{"formula": "spinel CdFe2O4", "xc": "PBE", "remark": "doubtful", "net spin moment [μ_B/atom]": 1.41}
{"formula": "Co2NiCu2(001) surface", "sg": "#71", "case": "12.4 Å thick film", "xc": "PBEsol", "net spin moment [μ_B/atom]": 0.79}
{"formula": "FeGeSi(010) surface", "sg": "#46", "case": "5.7 Å thick film", "xc": "PBEsol", "net spin moment [μ_B/atom]": 0.34}
{"formula": "FeW", "sg": "#221", "xc": "PBE", "net spin moment [μ_B/atom]": 0.91}
{"formula": "PtNiAl3", "case": "(11-20) film, about 8 Å thick, with Ru for the outermost Al", "xc": "PBEsol", "net spin moment [μ_B/atom]": 0.00}
{"formula": "NbTiO4", "sg": "#119", "xc": "optB86b-vdW+U", "net spin moment [μ_B/atom]": 0.13}
{"formula": "NiAg3", "case": "film with its surfaces parallel to the (111) planes, roughly 9 Å in thickness, outermost Ag sites occupied by Pt", "xc": "LDA", "net spin moment [μ_B/atom]": 0.16}
{"formula": "Fe7NiB4", "sg": "#38", "xc": "r2SCAN", "net spin moment [μ_B/atom]": 1.35}
{"formula": "V2MnCo(110) surface", "sg": "#123", "case": "8.1 Å thick film", "xc": "r2SCAN", "remark": "doubtful", "net spin moment [μ_B/atom]": 0.19}
{"formula": "VSnO4", "sg": "Cmmm", "xc": "HSE06", "net spin moment [μ_B/atom]": 0.17}
{"formula": "Fe2PdPt5", "sg": "#69", "xc": "LDA", "net spin moment [μ_B/atom]": 0.91}
{"formula": "SrPbRuFeO6", "sg": "F-43m", "xc": "AM05", "net spin moment [μ_B/atom]": 0.64}
{"formula": "alpha′-CoFe(110) surface", "case": "9.9 Å thick film", "xc": "PBE", "net spin moment [μ_B/atom]": 2.21}
{"formula": "NiFe(110) surface", "sg": "#129", "case": "3.5 Å thick film", "xc": "LDA", "net spin moment [μ_B/atom]": 1.81}
{"formula": "HfVSe4", "sg": "P21/c", "case": "(001) surface, 8.9 Å film", "xc": "r2SCAN", "net spin moment [μ_B/atom]": 0.17}
{"formula": "Mn2AlB2 MAB phase", "sg": "Cmmm", "xc": "WC", "net spin moment [μ_B/atom]": 0.12}